First-principles data

1. ordered Ge<sub>0.125</sub>Si<sub>0.875</sub>C (space group P-4m2, no. 115): PBEsol (remark: without LO-TO splitting) highest zone-center phonon 935 cm-1
2. MgYCu4 (space group F-43m): MACE-MPA-0 (machine-learned potential) (remark: without LO-TO splitting) highest zone-center phonon 224 cm-1
3. Hf2VMo2 (space group R-3m): r2SCAN (remark: without LO-TO splitting) highest zone-center phonon 218 cm-1
4. TaMoSi (space group Cmcm): PBEsol (remark: without LO-TO splitting) highest zone-center phonon 461 cm-1